With HSE06 at r²SCAN's lattice, we obtain for the P_Si–P_Si center in ZrSiO4 (#141) (Cs-symmetric defect, net charge 0) (remark: the structure may be metastable in r2SCAN) a mean distance from P to 4 O neighbours (for the defect's P with the shorter distance to its nearest O) of 1.540 Å and a mean distance from P to 3 O neighbours (for the defect's P with the longer distance to its nearest O) of 1.576 Å.